compound  space group  case  functional  largest on-site spin moment [μ_B]
MnAsPO$_{6}$  P312  -  PBE  4.888
Na$_{2}$FeO$_{4}$ (sodium ferrate)  Cmcm  -  r2SCAN+rVV10  1.302
TiCrI$_{6}$  R3  freestanding sheet, 1 layer thick  PBE+D3(BJ)  3.068
Ni3Cl5Br  Cm  sheet, 2 layers  rev-vdW-DF2  1.424